With r2SCAN+rVV10 with HSE06 band edges, we obtain for the cubic ZnS(100)/tetragonal Cu2ZnGeS4(001) heterojunction a barrier height for holes going from ZnS to Cu$_2$ZnGeS$_4$ of -0.0977 eV and a barrier height for electrons going from Cu$_2$ZnGeS$_4$ to ZnS of 1.64 eV.
Calculations on Fm$\bar{3}$m PbS(100)/Fm$\bar{3}$m PbSe(100) with r2SCAN+rVV10 with HSE06 band edges yield a barrier height for holes going from PbS to PbSe of -0.0253 eV and a barrier height for electrons going from PbSe to PbS of 0.107 eV.
With r2SCAN+rVV10 with HSE06 band edges, we obtain for Fm-3m LiI(100) on F-43m AlSb(110) a barrier height for holes going from LiI to AlSb of -2.57 eV and a barrier height for electrons going from AlSb to LiI of 0.837 eV.
With r2SCAN+rVV10 with HSE06 band edges, we obtain for R-3 ZnSnF6(01-12) on P63mc AlN(11-20) a barrier height for holes going from ZnSnF$_6$ to AlN of -2.09 eV and a barrier height for electrons going from AlN to ZnSnF$_6$ of -1.40 eV.
Calculations on I4/mmm Ba2ZnN2(101) on P21/c CaTiSiO5(100) with r2SCAN+rVV10 with HSE06 band edges yield a barrier height for holes going from Ba$_2$ZnN$_2$ to CaTiSiO$_5$ of 3.73 eV and a barrier height for electrons going from CaTiSiO$_5$ to Ba$_2$ZnN$_2$ of 0.175 eV.
With r2SCAN+rVV10 with HSE06 band edges, we obtain for R$\bar{3}$c Ga$_2$O$_3$(01$\bar{1}$2)/Pnma LaGaO$_3$(110) a barrier height for holes going from Ga$_2$O$_3$ to LaGaO$_3$ of -0.210 eV and a barrier height for electrons going from LaGaO$_3$ to Ga$_2$O$_3$ of -1.08 eV.
Calculations on P43212 SiO2(001) on P42/mnm SnO2(110) with r2SCAN+rVV10 with HSE06 band edges yield a barrier height for holes going from SiO$_2$ to SnO$_2$ of -0.622 eV and a barrier height for electrons going from SnO$_2$ to SiO$_2$ of 4.12 eV.
Calculations on Fm$\bar{3}$m CeO$_2$(110)/P2/c InTaO$_4$(110) with r2SCAN+rVV10 with HSE06 band edges yield a barrier height for holes going from CeO$_2$ to InTaO$_4$ of 0.234 eV and a barrier height for electrons going from InTaO$_4$ to CeO$_2$ of -1.65 eV.
Calculations on P2$_1$2$_1$2$_1$ BeO$_2$H$_2$(001)/R$\bar{3}$m BaTiF$_6$(11$\bar{2}$0) with r2SCAN+rVV10 with HSE06 band edges yield a barrier height for holes going from BeO$_2$H$_2$ to BaTiF$_6$ of 2.95 eV and a barrier height for electrons going from BaTiF$_6$ to BeO$_2$H$_2$ of 3.91 eV.
Calculations on P63/m LaBr3(10-10) on P-4m2 AlInAs2(100) [zincblende (110)] with r2SCAN+rVV10 with HSE06 band edges yield a barrier height for holes going from LaBr$_3$ to AlInAs$_2$ of -2.68 eV and a barrier height for electrons going from AlInAs$_2$ to LaBr$_3$ of 0.323 eV.
Calculations on I4/mmm Ba2ZrS4(001) on P21/c TaON(100) with r2SCAN+rVV10 with HSE06 band edges yield a barrier height for holes going from Ba$_2$ZrS$_4$ to TaON of 1.20 eV and a barrier height for electrons going from TaON to Ba$_2$ZrS$_4$ of -0.517 eV.
With r2SCAN+rVV10 with HSE06 band edges, we obtain for P4$_2$/mnm TiO$_2$(110)/I4$_1$/amd ScVO$_4$(101), coincidence cell 3 a barrier height for holes going from TiO$_2$ to ScVO$_4$ of 0.178 eV and a barrier height for electrons going from ScVO$_4$ to TiO$_2$ of -0.587 eV.
Calculations on Pnma SnSe(100)/F$\bar{4}$3m InSb(111)A with r2SCAN+rVV10 with HSE06 band edges yield a barrier height for holes going from SnSe to InSb of -0.498 eV.
Calculations on P-3m1 CaMg2N2(0001) on Fm-3m SrS(100) with r2SCAN+rVV10 with HSE06 band edges yield a barrier height for holes going from CaMg$_2$N$_2$ to SrS of 1.73 eV and a barrier height for electrons going from SrS to CaMg$_2$N$_2$ of 1.62 eV.
Calculations on I$\bar{4}$2m Cu$_2$ZnGeSe$_4$(001)/Fm$\bar{3}$m MgS(100) with r2SCAN+rVV10 with HSE06 band edges yield a barrier height for holes going from Cu$_2$ZnGeSe$_4$ to MgS of 1.42 eV and a barrier height for electrons going from MgS to Cu$_2$ZnGeSe$_4$ of -1.62 eV.
Calculations on Pnma SrH$_2$(001)/P4$_2$/mnm TiO$_2$(110) with r2SCAN+rVV10 with HSE06 band edges yield a barrier height for holes going from SrH$_2$ to TiO$_2$ of 1.20 eV and a barrier height for electrons going from TiO$_2$ to SrH$_2$ of 2.03 eV.
With r2SCAN+rVV10 with HSE06 band edges, we obtain for Pm$\bar{3}$m K$_3$AuO(110)/R$\bar{3}$m B(01$\bar{1}$2) a barrier height for holes going from K$_3$AuO to B of -0.361 eV and a barrier height for electrons going from B to K$_3$AuO of -1.01 eV.
With r2SCAN+rVV10 with HSE06 band edges, we obtain for R-3c InF3(01-12) on P63mc ZnO(11-20) a barrier height for holes going from InF$_3$ to ZnO of -2.45 eV and a barrier height for electrons going from ZnO to InF$_3$ of 1.47 eV.
Calculations on I4$_1$/amd HfSiO$_4$(101)/F$\bar{4}$3m ZnS(110) with r2SCAN+rVV10 with HSE06 band edges yield a barrier height for holes going from HfSiO$_4$ to ZnS of -1.92 eV and a barrier height for electrons going from ZnS to HfSiO$_4$ of 1.97 eV.
With r2SCAN+rVV10 with HSE06 band edges, we obtain for R$\bar{3}$m RbNdS$_2$(0001)/P6$_3$mc CdSe(10$\bar{1}$0) (remark: 4f levels left out) a barrier height for holes going from RbNdS$_2$ to CdSe of 1.56 eV and a barrier height for electrons going from CdSe to RbNdS$_2$ of 3.18 eV.
Calculations on F$\bar{4}$3m ZnSe(110)/R$\bar{3}$m LaCuO$_2$(01$\bar{1}$2), coincidence cell 2 with r2SCAN+rVV10 with HSE06 band edges yield a barrier height for holes going from ZnSe to LaCuO$_2$ of 0.102 eV and a barrier height for electrons going from LaCuO$_2$ to ZnSe of -1.37 eV.
Calculations on Fddd Sc2S3(001) on I-42d CuGaS2(110) with r2SCAN+rVV10 with HSE06 band edges yield a barrier height for holes going from Sc$_2$S$_3$ to CuGaS$_2$ of -0.681 eV and a barrier height for electrons going from CuGaS$_2$ to Sc$_2$S$_3$ of -0.933 eV.
Calculations on C2/m BaBiO$_3$(10$\bar{1}$)/F$\bar{4}$3m TiPtGe(110) with r2SCAN+rVV10 with HSE06 band edges yield a barrier height for holes going from BaBiO$_3$ to TiPtGe of -0.293 eV and a barrier height for electrons going from TiPtGe to BaBiO$_3$ of -1.21 eV.
With r2SCAN+rVV10 with HSE06 band edges, we obtain for F$\bar{4}$3m InAs(110)/I$\bar{4}$2d CuGaSe$_2$(101) a barrier height for holes going from InAs to CuGaSe$_2$ of 0.249 eV and a barrier height for electrons going from CuGaSe$_2$ to InAs of -0.824 eV.